huntite-type TbGa3(BO3)4, start: r²SCAN, carriers: electrons; G0W0 from r2SCAN, with spin-orbit coupling where it matters, averaged at 300 K, over all directions (remark: without spin-orbit coupling); mean effective mass of conduction electrons from one-shot GW 0.38 m_e